DFT results

| Formula | System | Functional | Nearest nonbonded approach of adsorbate C to surface Cl [angstrom] |
|---|---|---|---|
| aniline adsorbed on Ge(111), with one Cl on each top Ge atom | molecular adsorption, coverage 0.80 nm⁻² | r2SCAN+rVV10 | 3.26 |